Calculated properties

The Hg_Sn defect in cassiterite (SnO2) (charge 0, spin 1, about D2h symmetry) was studied in PBEsol on HSE06 geometries, where its total net spin on mercury atoms equals 0.43 electrons, its total net spin on oxygen atoms equals 1.55 electrons and its total net spin on tin atoms equals 0.01 electrons.